Calculated properties

Compound, System, Method, Remark, Quadrupole coupling C_Q of ⁷¹Ga [MHz]
a-InGaZnO (In:Ga:Zn = 2:1:2), "Ga atom (bonded to 5 O at 1.91 to 2.00 Å), undefected host, quenched structure no. 7", HSE06 on r2SCAN geometries, such values missed their lab check; a learned potential made the glass, 17.3